## methylated amorphous SiO2 (a model of SiOCH), with 2.8 Si-CH3 and 1.4 OH per nm², reaction PH3 → PH2* + H* (with the H going to the surface's O, opening one of the surface's Si-O bonds), 1.45 nm² cell, gas at 10 Pa
transition-state theory on ωB97M-V//r2SCAN+rVV10 results
remark: r2SCAN+rVV10 missed its lab check on sticking probabilities; a lower path may exist; one patch of a glass that a learned potential made; the product can fall back, so it assumes a further step that takes 1 s; the slab may have a lower form; with estimated vibrations
log10 of the net rate per site in s⁻¹, ignoring competing reactions (150 °C): -30.1
log10 of the net rate per site in s⁻¹, ignoring competing reactions (250 °C): -26.4
log10 of the net rate per site in s⁻¹, ignoring competing reactions (350 °C): -24.2
log10 of the net rate per site in s⁻¹, ignoring competing reactions (450 °C): -22.6